At the HSE06 on r²SCAN geometries level, an O atom (bonded to 1 Ga and 2 Zn; 3.14 Å from the defect) at interstitial H (charge +1; as a hydroxyl; nearest metals Zn at 2.5 Å, In at 2.6 Å, Zn at 2.6 Å, Ga at 2.7 Å and Zn at 2.9 Å) in a-InGaZnO4 (low density, 5.53 g/cc) (remark: such values missed their lab check; a learned potential made the glass; the structure isn't a minimum in HSE06; includes a lasting rearrangement of the glass) shows a ¹⁷O quadrupole coupling constant (C_Q) of -3.97 MHz.